Calculated properties

Ir3HfBa4O12 (R-3m, rhombohedral) / r2SCAN meta-GGA / n(O 2p) per atom summed over filled states: 5.0 / barycentre of the filled part of the O 2p band referenced to the Fermi energy: -3.91 eV